{"compound": "(111)-oriented TaW2Pd surface", "space_group": "P42/mmc, #131", "method": "r2SCAN", "E_vac − EF [eV]": 4.22}
{"compound": "(101)-oriented NaBaHfSbO6 surface", "space_group": "P42/mmc, #131", "method": "r2SCAN", "E_vac − EF [eV]": 5.05}
{"compound": "(110)-oriented BaNiGaO surface", "space_group": "P4/nmm, #129", "system": "treated as non-magnetic", "method": "r2SCAN", "E_vac − EF [eV]": 2.49}
{"compound": "(113)-oriented Mg3Pd13Si2 surface", "space_group": "P4/mmm, #123", "method": "r2SCAN", "E_vac − EF [eV]": 4.62}
{"compound": "(110)-oriented LiZnTi4O8 surface", "space_group": "F-43m, #216", "method": "r2SCAN", "E_vac − EF [eV]": 3.63}
{"compound": "(0001)-oriented ZnAl4 surface", "space_group": "R-3m, #166", "system": "a different cut", "method": "r2SCAN", "E_vac − EF [eV]": 4.14}
{"compound": "(112)-oriented CaAu3Ga4 surface", "space_group": "P4/mmm, #123", "method": "r²SCAN+rVV10", "E_vac − EF [eV]": 4.28}
{"compound": "(001)-oriented ThCr2Si2-type LuIr2Si2 surface", "system": "a different cut", "method": "r2SCAN", "E_vac − EF [eV]": 2.87}
{"compound": "(103)-oriented ZrWMn surface", "space_group": "Imma, #74", "method": "r2SCAN", "E_vac − EF [eV]": 3.72}
{"compound": "(1-10)-oriented V5Se8 surface", "space_group": "P-1, #2", "method": "PBEsol", "E_vac − EF [eV]": 4.99}
{"compound": "(0001)-oriented PtGaTe3Cl surface", "space_group": "P-3m1, #164", "method": "r²SCAN+D4", "E_vac − EF [eV]": 6.00}
{"compound": "(0001)-oriented V2Hg2C surface", "space_group": "P-3m1, #164", "method": "r2SCAN", "E_vac − EF [eV]": 4.64}
{"compound": "(111)-oriented ScHfPt2 surface", "space_group": "Fm-3m, #225", "method": "r2SCAN", "E_vac − EF [eV]": 3.16}
{"compound": "Ta5W4C10", "space_group": "P-1", "system": "(2-10) surface", "method": "r2SCAN", "E_vac − EF [eV]": 3.99}
{"compound": "(211)-oriented TiMo2B2 surface", "space_group": "P4/mbm, #127", "method": "r2SCAN", "E_vac − EF [eV]": 4.05}
{"compound": "(31-2)-oriented W3Ni4Pd4 surface", "space_group": "C2/m, #12", "system": "treated as non-magnetic", "method": "r2SCAN", "E_vac − EF [eV]": 4.96}
{"compound": "YAu4", "space_group": "I4/m", "system": "(231) surface", "method": "r2SCAN", "E_vac − EF [eV]": 4.48}
{"compound": "(112)-oriented D022 TaNi3 surface", "space_group": "I4/mmm, #139", "system": "treated as non-magnetic", "method": "r2SCAN", "E_vac − EF [eV]": 4.93}
{"compound": "(01-15)-oriented ScHfZr2N4 surface", "space_group": "R-3m, #166", "method": "r2SCAN", "E_vac − EF [eV]": 2.51}
{"compound": "(110)-oriented Fr surface", "space_group": "Im-3m, #229", "method": "r²SCAN+rVV10", "E_vac − EF [eV]": 2.12}
{"compound": "TaIr", "space_group": "P4/mmm", "system": "(201) surface", "method": "r2SCAN", "E_vac − EF [eV]": 4.60}
{"compound": "(210)-oriented NbNiSi surface", "space_group": "Pnma, #62", "system": "treated as non-magnetic", "method": "r2SCAN", "E_vac − EF [eV]": 4.60}
{"compound": "(10-11)-oriented Ti3N surface", "space_group": "P6322, #182", "method": "r2SCAN", "E_vac − EF [eV]": 3.18}
{"compound": "(110)-oriented RbCoSe2 surface", "space_group": "C2/c, #15", "method": "r²SCAN+rVV10", "E_vac − EF [eV]": 3.62}
{"compound": "(001)-oriented Ta2V2C3 surface", "space_group": "C2/m, #12", "method": "r2SCAN", "E_vac − EF [eV]": 3.77}
{"compound": "(110)-oriented Pa3O surface", "space_group": "Immm, #71", "method": "r2SCAN", "E_vac − EF [eV]": 3.19}
{"compound": "La3GeN", "space_group": "Pm-3m", "system": "(110) surface", "method": "r2SCAN", "E_vac − EF [eV]": 2.41}
{"compound": "(103)-oriented Sc3SeS2 surface", "space_group": "Immm, #71", "method": "r2SCAN", "E_vac − EF [eV]": 2.87}
{"compound": "(111)-oriented MgWN2 surface", "space_group": "P21/m, #11", "method": "r2SCAN", "E_vac − EF [eV]": 2.97}
{"compound": "(01-15)-oriented NaZr2O2 surface", "space_group": "R-3m, #166", "method": "r2SCAN", "E_vac − EF [eV]": 3.08}
{"compound": "(0001)-oriented Hf3Be5Tl surface", "space_group": "R-3m, #166", "method": "r²SCAN+rVV10", "E_vac − EF [eV]": 3.79}
{"compound": "(112)-oriented Hf2Zr4AgHg surface", "space_group": "Pmmm, #47", "method": "r²SCAN+rVV10", "E_vac − EF [eV]": 3.77}